When a (11-20)-oriented SrIrNiZn surface in R3m (d_slab = 6.3 Å) is calculated with HSEsol (remark: doubtful: it includes the strain energy of another functional's geometry), the surface energy is 1.5 J/m2.

When the (010) surface of BaZn2Sb2 in Pnma (9.0 Å film) is calculated with PET-OMAD-S (machine-learned potential), the surface energy is 0.5 J/m2.

We ran MACE-MPA-0 (machine-learned potential) on a (010)-oriented SrLa5Ag6 surface in Cmmm (d_slab = 8.0 Å) and found that its surface energy is 0.7 J/m2.

When the (110) surface of Sc5Ru4Ga in P4/mmm (9.1 Å film) is calculated with DFT-LDA (remark: doubtful: it includes the strain energy of another functional's geometry), the surface energy is 2.2 J/m2.

We ran HSEsol on a (010)-oriented Hf2CoAu surface in P21/m (d_slab = 4.2 Å) (remark: doubtful: it includes the strain energy of another functional's geometry) and found that its surface energy is 2.1 J/m2.

We ran HSEsol on a (10-11)-oriented MgZn2N2 surface in P-3m1 (d_slab = 5.1 Å) (remark: doubtful: it includes the strain energy of another functional's geometry) and found that its surface energy is 1.2 J/m2.

We ran PET-OMat-S (machine-learned potential) on a (111)-oriented Fe2Rh6B surface in Fm-3m (d_slab = 8.9 Å) and found that its surface energy is 2.0 J/m2.

We ran PET-OMat-S (machine-learned potential) on the (110) surface of TiFe2Si in Fm-3m (8.0 Å film) and found that its surface energy is 2.6 J/m2.

When a (001)-oriented Fe2Rh2Pt5 surface in Fmmm (d_slab = 11.5 Å) is calculated with DFT (PBEsol), the surface energy is 2.4 J/m2.

When a (101)-oriented CeSbTe surface in P4/nmm (d_slab = 7.8 Å) is calculated with DFT (PBEsol), the surface energy is 0.8 J/m2.

We ran HSE06 hybrid DFT on the (100) surface of LiCl2 in P-1 (10.5 Å film) (remark: doubtful: it includes the strain energy of another functional's geometry) and found that its surface energy is 0.1 J/m2.

We ran r²SCAN+rVV10 on the (110) surface of Sc2Zr3Ni2 in C2/m (9.3 Å film) (remark: doubtful: it includes the strain energy of another functional's geometry) and found that its surface energy is 1.9 J/m2.

We ran DFT (PBEsol) on the (10-10) surface of Ca3AuIn3Ge2 in P-62m (19.0 Å film) and found that its surface energy is 0.9 J/m2.

We ran HSE12s on the (110) surface of W2MoGe3Si3 in I4mm (9.2 Å film) (remark: doubtful: it includes the strain energy of another functional's geometry) and found that its surface energy is 2.3 J/m2.

We ran HISS on a (11-20)-oriented Co3Cu surface in R-3m (d_slab = 7.4 Å) (remark: doubtful: it includes the strain energy of another functional's geometry) and found that its surface energy is 1.5 J/m2.

We ran DFT (PBEsol) on a (100)-oriented CaAg2Zn2 surface in I4/mmm (d_slab = 4.1 Å) and found that its surface energy is 0.9 J/m2.

We ran MACE-MPA-0 (machine-learned potential) on a (11-20)-oriented Ir3Co4 surface in R3m (d_slab = 3.9 Å) and found that its surface energy is 2.5 J/m2.

We ran DFT-LDA on a (100)-oriented AgCd2AlSe4 surface in I-42m (d_slab = 12.0 Å) (remark: doubtful: it includes the strain energy of another functional's geometry) and found that its surface energy is 0.7 J/m2.

When a (10-10)-oriented Sc6MnAs2 surface in P-62m (d_slab = 12.5 Å) is calculated with DFT-LDA (remark: doubtful: it includes the strain energy of another functional's geometry), the surface energy is 1.3 J/m2.

When a (10-10)-oriented Pd6Ge2Sb surface in P-62m (d_slab = 18.5 Å) is calculated with r²SCAN+SOC (remark: doubtful: it includes the strain energy of another functional's geometry), the surface energy is 1.3 J/m2.

When a (100)-oriented SrCaSi4 surface in I-4m2 (d_slab = 6.5 Å) is calculated with DFT (PBEsol), the surface energy is 0.9 J/m2.

We ran PET-MAD-S 1.6 (machine-learned potential) on a (100)-oriented AgPSe surface in Pnma (d_slab = 12.3 Å) and found that its surface energy is 0.2 J/m2.

We ran HSE06 hybrid DFT on a (010)-oriented Ag2HgGeSeTe3 surface in Cm (d_slab = 4.4 Å) (remark: doubtful: it includes the strain energy of another functional's geometry) and found that its surface energy is 0.3 J/m2.

When a (010)-oriented Mg6SSe5 surface in C2/m (d_slab = 17.2 Å) is calculated with HSE06 hybrid DFT, the surface energy is 0.7 J/m2.